First-principles data

We ran PBE+D3(BJ) on ordered HfS₀.₅Se₁.₅ (P-3m1) (+2% biaxial strain in the (0001) plane) and found that its mean atomic volume is 24.3 Å³ per atom.
When O₈Sc₂TaV (I-4) (-1% biaxial strain in the (001) plane) is calculated with DFT (r2SCAN), the calculated energy band gap is 2.82 eV.
When MnP-type NiSi (Pnma) (+0.5% uniaxial strain along [010]) is calculated with MS2, the average DOS within approximately ±0.2 eV of the Fermi level is 0.243 states/eV per atom.
We ran DFT (PBEsol) on α-GeTe (R3m) (+1.6% biaxial strain in the (11-20) plane) and found that its E_strained − E_unstrained is 3.693 meV per atom and its mean in-plane stress (negative in compression) is 1.415 GPa.
We ran DFT (PBE) on a nanosheet of Cl₄Cr₃InO₄ (-1.5% biaxial strain in its plane) (remark: doubtful) and found that its EA is 4.35 eV.
When Sn3Si3N8 (Pm) (-1.2% biaxial strain in the (010) plane) is calculated with DFT (LDA) (remark: doubtful), the harmonic average of the effective mass of holes over crystal directions is 2.418 m_0.
We ran DFT (PBE) on CMo₄N₅Ta₂ (P3m1) (-2% biaxial strain in the (0001) plane) and found that its calculated energy band gap is 0.00 eV.
We ran DFT (PBEsol) on PbCaTi2O6 (R3m) (-3% biaxial strain in the (0001) plane) and found that its mean atomic volume is 11.5 Å³ per atom.